Compound, Space group, System, Method, Remark, Result
AlGaIn2O6, No. 187, -, PBEsol, -, hole effective mass (harmonic mean over directions) 1.792 m0
Mo3WS4Se4, No. 8, "+4.5% [001] uniaxial strain, lateral dimensions fixed", GFN1-xTB (tight binding), -, hole effective mass (harmonic mean over directions) 2.007 m0
HfSiO4, P-6m2, -3% biaxial strain in the (0001) plane, r²SCAN+rVV10, -, hole effective mass (harmonic mean over directions) 1.825 m0; energy relative to the unstrained structure 18.70 meV per atom; avg. in-plane stress (+ = tension) -4.117 GPa
YSc2In3N6, Cm, "+2.4% biaxial strain in the (001) plane, other dimensions held", PBE, doubtful, hole effective mass (harmonic mean over directions) 0.840 m0
ordered Sn0.5Ge0.5S, No. 99, -, LDA, doubtful: the gap is so narrow that the bands may be inverted, hole effective mass (harmonic mean over directions) 0.381 m0
La2SSe2, P-6m2, -, LDA, -, hole effective mass (harmonic mean over directions) 0.410 m0; Voigt–Reuss–Hill shear modulus 10.08 GPa; Hill-averaged Young's modulus 28.51 GPa; elastic stiffness constant C11 79.58 GPa; elastic stiffness constant C12 73.80 GPa
ordered Hf0.25Zr0.75O2, No. 115, -0.8% (001) biaxial strain, r2SCAN, doubtful, hole effective mass (harmonic mean over directions) 1.259 m0
wurtzite MgTe, -, +0.75% (0001) biaxial strain, PBE, -, hole effective mass (harmonic mean over directions) 0.407 m0; energy relative to the unstrained structure 0.671 meV per atom; avg. in-plane stress (+ = tension) 0.434 GPa
LiSbZr2O6, No. 12, -, r2SCAN, doubtful, hole effective mass (harmonic mean over directions) 2.627 m0
Ge3Si11, Imm2, at 6 GPa, PBE, -, hole effective mass (harmonic mean over directions) 0.204 m0
AlInC3N6, R3c, -, r2SCAN, -, hole effective mass (harmonic mean over directions) 1.622 m0
Pb2ZrTiO6, P4mm, "-3% biaxial strain in the (100) plane, other dimensions held", GLLB-SC, -, hole effective mass (harmonic mean over directions) 0.565 m0